DFT results

- Hf3STe2Se3 [P1]: rVV10 mixing energy relative to Hf3SSe5 and Hf3STe5 in the R3 structure 6.797 meV atom⁻¹